Computed values

## half-Heusler ScNiSb
the relaxation of a second structure type (r²SCAN) results
calculated Kohn–Sham gap of the PbFCl-type phase: 0.00 eV